First-principles data

La$_{2}$Au$_{7}$Sb$_{3}$ (R32); GGA-PBE; net magnetic moment: 0.00 μB per atom
BaThO$_{3}$ (Imma); PBE0; net magnetic moment: 0.00 μB per atom
FeOF (P2$_{1}$/c); r2SCAN+U; density: 4.58 g/cm³; energy above competing phases: 14 meV/atom [observed: FeOF (rutile, P42/mnm): density 4.58 g/cm³ (X-ray density, X-ray cell)]
FeTa2Se6 (Cmcm); r2SCAN+rVV10; density: 7.79 g/cm³; energy above competing phases: 21 meV/atom; cohesive energy: 4.92 eV/atom